DFT results

tetragonal O₄RuSb [I4₁md]
functional: r²SCAN
highest magnetic moment on any atom: 0.56 Bohr magnetons
net magnetization: 0.00 T
energy of the lowest non-ferromagnetic order relative to the ferromagnetic state: -13 meV per magnetic atom

Ti2Ta5 [C2/m]
functional: r²SCAN
highest magnetic moment on any atom: 0.50 Bohr magnetons
net magnetization: 0.00 T
magnitude of the spin polarisation P at the Fermi energy: 0.00 %
energy of the lowest non-ferromagnetic order relative to the ferromagnetic state: -12 meV per magnetic atom

rhombohedral Mn$_7$F$_{16}$ [R$\bar{3}$]
functional: r²SCAN
highest magnetic moment on any atom: 4.05 Bohr magnetons
net magnetization: 0.00 T
energy of the lowest non-ferromagnetic order relative to the ferromagnetic state: -7 meV per magnetic atom

LaGe [Cmcm]
functional: r²SCAN
highest magnetic moment on any atom: 0.14 Bohr magnetons
net magnetization: 0.00 T
magnitude of the spin polarisation P at the Fermi energy: 0.00 %
energy of the lowest non-ferromagnetic order relative to the ferromagnetic state: -11 meV per magnetic atom

TbFeO3 [Pnma]
functional: r2SCAN+U
remark: 4f moments left out
highest magnetic moment on any atom: 3.93 Bohr magnetons
net magnetization: 0.00 T
energy of the lowest non-ferromagnetic order relative to the ferromagnetic state: -210 meV per magnetic atom
experiment: ordered moment 8.6 μB (for Tb, 1.5 K), saturation magnetisation 0.0137 T (orthorhombically distorted perovskite)

orthorhombic Mn$_3$Ir$_5$ [Cmmm]
functional: r²SCAN
highest magnetic moment on any atom: 3.51 Bohr magnetons
net magnetization: 0.22 T
magnitude of the spin polarisation P at the Fermi energy: 49 %
energy of the lowest non-ferromagnetic order relative to the ferromagnetic state: -200 meV per magnetic atom

monoclinic Cu$_2$MoO$_5$ [C2/m]
functional: r²SCAN
highest magnetic moment on any atom: 0.63 Bohr magnetons
net magnetization: 0.00 T
energy of the lowest non-ferromagnetic order relative to the ferromagnetic state: -13 meV per magnetic atom

tetragonal Ag$_6$Pb$_3$ZnFe$_2$S$_{12}$ [I$\bar{4}$]
functional: r²SCAN
remark: the magnetic order is undecided
highest magnetic moment on any atom: 3.43 Bohr magnetons
net magnetization: 0.16 T
magnitude of the spin polarisation P at the Fermi energy: 68 %
energy of the lowest non-ferromagnetic order relative to the ferromagnetic state: 1 meV per magnetic atom

Pm4HgS2 [P63/mmc]
functional: r2SCAN+rVV10
remark: 4f moments left out; the magnetic order is undecided
highest magnetic moment on any atom: 0.12 Bohr magnetons
net magnetization: 0.07 T
magnitude of the spin polarisation P at the Fermi energy: 25 %

LuMoO4 [C2/c]
functional: r2SCANh
highest magnetic moment on any atom: 0.47 Bohr magnetons
net magnetization: 0.00 T
energy of the lowest non-ferromagnetic order relative to the ferromagnetic state: -4 meV per magnetic atom

orthorhombic V$_5$Cr [Cmmm]
functional: r²SCAN
highest magnetic moment on any atom: 1.15 Bohr magnetons
net magnetization: 0.18 T
magnitude of the spin polarisation P at the Fermi energy: 3 %
energy of the lowest non-ferromagnetic order relative to the ferromagnetic state: -14 meV per magnetic atom

cubic NaO [Pm$\bar{3}$m]
functional: r²SCAN
highest magnetic moment on any atom: 1.02 Bohr magnetons
net magnetization: 0.52 T
magnitude of the spin polarisation P at the Fermi energy: 100 %
energy of the lowest non-ferromagnetic order relative to the ferromagnetic state: 21 meV per magnetic atom